Computed values

crystal & case & theory & remark & q$_{Bader}$(molecule) [e] & maximum bond length in the molecule [angstrom] & maximum displacement magnitude among the glass matrix atoms [angstrom] & distortion energy of the glass matrix [eV] \\
\hline
SiO$_{2}$ (amorphous, densified) & one H2O molecule, solute at rest in its lowest-energy site in one amorphous cell, centred 2.16 Å from the nearest atom of the solute-free host, minimum solute–host separation r(H–O) = 1.71 Å & r2SCAN+rVV10 & the glass is a bond-switching model & -0.02 & 0.988 & 0.21 & 1.01 \\